{"compound": "Au₂Nb", "space_group": "P6/mmm", "method": "r²SCAN", "density of states within about 0.2 eV of the Fermi level [states/eV per atom]": 0.287, "mean Fermi velocity [10⁵ m/s]": 6.586, "Drude plasma energy (mean over directions) [eV]": 4.653, "Drude plasma energy (in the basal plane) [eV]": 3.013, "Drude plasma energy (along c) [eV]": 6.840, "resistivity times mean free path, ρλ (mean over directions) [10⁻¹⁶ Ω m²]": 17.35}
{"compound": "CuNiSb₂", "space_group": "P3̄m1", "system": "(112̄0) biaxial strain, ε = +2%", "method": "rev-vdW-DF2", "density of states within about 0.2 eV of the Fermi level [states/eV per atom]": 0.415, "mean Fermi velocity [10⁵ m/s]": 6.854, "energy relative to the unstrained cell [meV/atom]": 6.145, "mean in-plane stress, positive in tension [GPa]": 2.478}
{"compound": "CNiV", "space_group": "P6̄2m", "method": "LDA (VWN)", "density of states within about 0.2 eV of the Fermi level [states/eV per atom]": 0.893, "largest spin moment on one atom [μB]": 0.000}
{"compound": "In2AlP3", "space_group": "P-3m1", "system": "-1% biaxial strain in the (0001) plane", "method": "r2SCAN+rVV10", "density of states within about 0.2 eV of the Fermi level [states/eV per atom]": 0.433, "energy relative to the unstrained cell [meV/atom]": 1.685, "mean in-plane stress, positive in tension [GPa]": -1.539}
{"compound": "NbPd₂", "space_group": "Immm", "method": "rVV10", "density of states within about 0.2 eV of the Fermi level [states/eV per atom]": 0.664, "mean Fermi velocity [10⁵ m/s]": 5.063}
{"compound": "CsCl-type HgLu", "method": "PBEsol", "density of states within about 0.2 eV of the Fermi level [states/eV per atom]": 0.706, "mean Fermi velocity [10⁵ m/s]": 5.111, "shear modulus (Hill average) [GPa]": 32.89, "Young's modulus (Hill average) [GPa]": 86.99, "elastic constant C11 [GPa]": 107.8, "elastic constant C12 [GPa]": 68.67}
{"compound": "ReRhZr₂", "space_group": "P4/mmm", "method": "r²SCAN", "density of states within about 0.2 eV of the Fermi level [states/eV per atom]": 0.284}
{"compound": "B₂Fe", "space_group": "P6/mmm", "system": "constrained to the MoB₂ lattice", "method": "rev-vdW-DF2+SOC", "density of states within about 0.2 eV of the Fermi level [states/eV per atom]": 0.705, "largest spin moment on one atom [μB]": 2.563, "largest orbital moment on one atom, in size [μB]": 0.036}
{"compound": "BeLiP", "space_group": "P6̄m2", "method": "LDA+SOC", "density of states within about 0.2 eV of the Fermi level [states/eV per atom]": 0.181, "mean Fermi velocity [10⁵ m/s]": 12.02}
{"compound": "MnCo3Ga4", "space_group": "P4/mmm", "system": "+2% uniaxial strain along [001]", "method": "PBEsol+SOC", "density of states within about 0.2 eV of the Fermi level [states/eV per atom]": 0.564, "largest spin moment on one atom [μB]": 2.580, "largest orbital moment on one atom, in size [μB]": 0.026}
{"compound": "Nb₂PdS₆", "space_group": "C2/m", "method": "optB88-vdW", "density of states within about 0.2 eV of the Fermi level [states/eV per atom]": 0.175}
{"compound": "AlNi₂Pd", "space_group": "P4/mmm", "system": "-1.5% strain along [001], no Poisson relaxation", "method": "LDA", "density of states within about 0.2 eV of the Fermi level [states/eV per atom]": 1.057, "mean Fermi velocity [10⁵ m/s]": 2.417, "spin polarisation near the Fermi level [%]": -17.06, "largest spin moment on one atom [μB]": 0.182}
{"compound": "Sc2HfAu2", "space_group": "P-3m1", "method": "BLYP", "density of states within about 0.2 eV of the Fermi level [states/eV per atom]": 1.313}
{"compound": "AlAuTi", "space_group": "I4mm", "method": "HSE06", "density of states within about 0.2 eV of the Fermi level [states/eV per atom]": 0.411, "mean Fermi velocity [10⁵ m/s]": 5.431}
{"compound": "C₂Sb₂Ti₃V", "space_group": "P3m1", "method": "r²SCAN", "density of states within about 0.2 eV of the Fermi level [states/eV per atom]": 0.482}
{"compound": "AsAuTe₄", "space_group": "C2/m", "method": "vdW-DF3-opt1", "density of states within about 0.2 eV of the Fermi level [states/eV per atom]": 0.499}
{"compound": "SiZr₂", "space_group": "I4/mcm", "system": "(001) biaxial strain, ε = +1.6%", "method": "AM05", "density of states within about 0.2 eV of the Fermi level [states/eV per atom]": 0.481, "energy relative to the unstrained cell [meV/atom]": 7.803, "mean in-plane stress, positive in tension [GPa]": 4.148}
{"compound": "Ag₅Si", "space_group": "P6̄2m", "method": "PBEsol", "density of states within about 0.2 eV of the Fermi level [states/eV per atom]": 0.337, "Drude plasma energy (mean over directions) [eV]": 6.840, "Drude plasma energy (in the basal plane) [eV]": 6.455, "Drude plasma energy (along c) [eV]": 7.549, "resistivity times mean free path, ρλ (mean over directions) [10⁻¹⁶ Ω m²]": 10.06, "resistivity times mean free path, ρλ (in the basal plane) [10⁻¹⁶ Ω m²]": 10.46}
{"compound": "AgPtZn₂", "space_group": "P4/mmm", "method": "r²SCAN", "density of states within about 0.2 eV of the Fermi level [states/eV per atom]": 0.269, "Drude plasma energy (mean over directions) [eV]": 8.052, "Drude plasma energy (in the basal plane) [eV]": 8.945, "Drude plasma energy (along c) [eV]": 5.870, "resistivity times mean free path, ρλ (mean over directions) [10⁻¹⁶ Ω m²]": 9.140, "resistivity times mean free path, ρλ (in the basal plane) [10⁻¹⁶ Ω m²]": 7.410}
{"compound": "TiZnZr", "space_group": "I4mm", "method": "r2SCAN+SOC", "density of states within about 0.2 eV of the Fermi level [states/eV per atom]": 0.935, "mean Fermi velocity [10⁵ m/s]": 2.950}
{"compound": "Cu₂Ta₃", "space_group": "I4/mmm", "system": "constrained to the V₃Cu₂ lattice", "method": "r²SCAN", "density of states within about 0.2 eV of the Fermi level [states/eV per atom]": 0.465}
{"compound": "CsF2", "space_group": "I4/mmm", "method": "r²SCAN", "density of states within about 0.2 eV of the Fermi level [states/eV per atom]": 0.595, "mean Fermi velocity [10⁵ m/s]": 3.922}
{"compound": "CuHfPdPt", "space_group": "I4̄m2", "system": "+2.4% (001) biaxial strain, out-of-plane dimension fixed", "method": "r²SCAN", "density of states within about 0.2 eV of the Fermi level [states/eV per atom]": 0.370, "mean Fermi velocity [10⁵ m/s]": 5.588, "energy relative to the unstrained cell [meV/atom]": 21.88, "mean in-plane stress, positive in tension [GPa]": 8.903}
{"compound": "Au₂LaSn₂", "space_group": "P2₁/m", "method": "BEEF-vdW", "remark": "doubtful", "density of states within about 0.2 eV of the Fermi level [states/eV per atom]": 0.414}